- substitutional tungsten (W_Ga) near the interface in an amorphous HfO₂-on-InGa₃Zn₂O₈ stack, both layers amorphous, 1.5 Å into the amorphous InGa3Zn2O8 from interface 1: TASK (remark: one site in one model; shallow levels aren't counted; includes a wider rearrangement of the stack) stable charge across the gap of amorphous InGa3Zn2O8 3 e
- substitutional tin (Sn_Ga) near the interface in an amorphous Al₂O₃-on-InGa₃Zn₂O₈ stack, both layers amorphous, 2.2 Å into the amorphous InGa3Zn2O8 from interface 1, at a site bonded to 4 O: TASK (remark: one site in one model; shallow levels aren't counted) stable charge across the gap of amorphous InGa3Zn2O8 1 e